DFT results

Q: What does ωB97X-D3(BJ) give for the homogeneous gas-phase protolytic reaction between NbH3Cl2 and H2 producing NbH4Cl and HCl?
A: The d(Nb–H) of the new bond in the first product is 1.78 angstrom, the first-product Mayer bond order for the newly created Nb–H bond is 0.96, the Hirshfeld partial charge on the Nb atom of the first product is 0.66 e, the newly formed H–Cl bond distance in product 2 is 1.28 angstrom and the Mayer bond order (MBO) of the newly formed H–Cl bond in the second product is 0.99.

Task: estimate the ωB97X-D3(BJ) result for the gas-phase ligand exchange NbH3Cp2 + SiH2Cl2 → NbH2Cp2Cl + SiH3Cl.
Answer: internuclear separation of the reacting Nb–H bond in the first reactant 1.74 angstrom, Mayer's bond order for the reacting niobium-hydrogen bond in the first-listed reactant 0.85, net charge on the Nb atom in reactant 1 by Hirshfeld partitioning 0.41 e, internuclear distance of the reacting Si–Cl bond in the second reactant 2.04 angstrom, MBO(Si–Cl) for the reacting bond in the second reactant 1.18 and q(Si) (Hirshfeld, second reactant) 0.35 e